DFT results

* bare α-Al2O3(0001), reaction SiH2(NHtBu)2 → SiH2(NHtBu)* + NHtBu* (dissociative adsorption), 1.37 nm² cell: RPBE//r²SCAN+rVV10 (remark: not checked against measurements) reaction energy (from the separated reactants to the product, at the best site found) -1.03 eV
* zero-bias junction of FE Hf₀.₅Zr₀.₅O₂(001) (Pca2_1) with Ti-terminated TiN(111) on both sides, t = 8 cation planes, cation-ordered alloy, rock-salt TiN strained to lattice-match the film, sharp single-domain model, P measured from the cubic fluorite phase, Nb substituted for the electrode metal in its first plane at the top interface, P directed away from the top interface: r²SCAN+rVV10 (remark: the same calculation in HSE06 missed its lab check; the film became distorted at an interface) electron barrier (interface that the polarization points away from) 1.01 eV, electron barrier (interface that the polarization points toward) 0.40 eV, hole barrier (interface that the polarization points away from) 3.57 eV, hole barrier (interface that the polarization points toward) 4.18 eV
* Pd substituting for Ta in amorphous Ru₃₇Ta₃₇N₂₆, mean value over the sites sampled: PBEsol on r²SCAN geometries (remark: not checked against measurements; a learned potential made the glass; some hops differ from the host atom's; only 1 site gave a value; sites were chosen for an easy hop of the host's atom) binding energy to a neighbouring Ta vacancy (positive if they attract) -0.43 eV, activation energy of the vacancy hop relative to Ta's own (barrier difference less binding) -0.18 eV
* amorphous In-Ga-Zn oxide (In:Ga:Zn = 1:3:2), Zn atom (neighbours O at 1.92, 1.97, 2.00 and 2.20 Å; nearest metal Ga at 2.89 Å; 2.12 Å from the defect) at an O vacancy (charge +2; the missing O was bonded to 2 Ga and 1 Zn; nearest metals Ga at 1.9 Å, Zn at 2.1 Å, Ga at 2.6 Å, Ga at 3.2 Å and Zn at 3.3 Å): r²SCAN (remark: such values missed their lab check; a learned potential made the glass) quadrupole coupling C_Q of ⁶⁷Zn 56.8 MHz, field-gradient asymmetry η 0.26
* β-ZrF4(-111), ligand transfer F* + SiCl3(CH3) → Cl* + SiFCl2(CH3), which hands Cl to a top Zr atom (originally bonded to 6 F), 1.80 nm² cell: HSE06-D3(BJ)//r²SCAN+rVV10 (remark: not checked against measurements) adsorption energy before reaction (negative if bound) -0.64 eV, reaction energy (from the separated reactants to the separated products) -0.22 eV, reaction energy (from the separated reactants to the adsorbed products, before desorption) -0.89 eV, desorption energy of the gaseous product 0.67 eV
* hexagonal La2O3 (P-3m1), Au on La's site: r²SCAN with HSE06 band edges zero phonon line (hole capture at charge -1) 2.73 eV, relaxation energy (hole capture at charge -1) 1.55 eV, mean phonon energy (hole capture at charge -1) 37 meV, lower bound on the Huang Rhys factor (hole capture at charge -1) 42.2, classical barrier to nonradiative capture (hole capture at charge -1) 0.22 eV, emission width at 300 K (hole capture at charge -1) 0.72 eV
* alpha-GaN, gold substituting for gallium, charge +1, spin 3/2, about C3v symmetry, nucleus: Ga with 4 N at 1.94 to 1.95 Å, 5.52 Å from the atom with the most spin, mean of 3 alike: HSE quadrupole coupling eQVzz/h of ⁶⁹Ga 2.08 MHz, field-gradient asymmetry η 0.78, net spin on the atom (in its Voronoi cell) -0.001 electrons, net p spin on the atom (in its PAW sphere) -0.001 electrons
* a free-standing (-111) film of 6 cation layers cut from monoclinic (P21/c) Hf0.5Zr0.5O2, Hf and Zr in alternate planes, with 2 H2O taken up on each face, doped with 2 N for O and 1 O vacancy per 44 Å² cell, dopants in the outermost cation layer at the face with the higher vacuum level before doping: PBEsol on r²SCAN+rVV10 geometries (remark: the same calculation in r2SCAN+rVV10 missed its lab check) segregation energy from the film's middle (negative if favorable) -1.806 eV per N
* gas-phase abstraction Rh(CH3NC(CH3)NCH3)(CO)₂ + F → Rh(CH₃NC(CH₃)NCH₂)(CO)₂ + HF, Me-amd: N,N'-dimethylacetamidinate: ωB97X-D3(BJ) activation entropy at 298 K and 1 bar (from separated reactants, doublet path) -132.7 J/(mol K), zero-point contribution to the activation enthalpy (from separated reactants, doublet path) -8.2 kJ/mol
* diamond-cubic Ge (Fd-3m), Hg on Ge's site, at the measured lattice, charge -1, spin 1/2, about Cs symmetry, nucleus: Ge with 4 Ge at 2.45 Å, 3.94 Å from the atom with the most spin, mean of 2 alike: HSE (remark: probably depends on the cell's size; sensitive to the k-mesh; the isotropic part lacks core polarization) principal ⁷³Ge hyperfine value (smallest in size) -3.23 MHz, principal ⁷³Ge hyperfine value (middle in size) -3.43 MHz, principal ⁷³Ge hyperfine value (largest in size) -9.95 MHz
* N2 O1 Si2 (Cmc2₁), boron substituting for oxygen: DD-RSH-CAM (remark: the carriers may be the host's own; a charge may not be stable) highest stable charge 5 e
* oxygen interstitial (O_i) in the vicinity of the bixbyite In₂O₃(001)–amorphous Al₂O₃ interface, 2.7 Å into amorphous Al₂O₃ from interface 2, bonded to 1 Al + 1 In + 1 O at charge +2 and to 2 Al + 2 In at charge -2: HSE (remark: one site in one model; not converged with the cell's size; its depth differs with its charge; this method missed its lab check; includes rebonding) mass-weighted displacement ΔQ between the charge states (+2/0) 16.7 amu^½ Å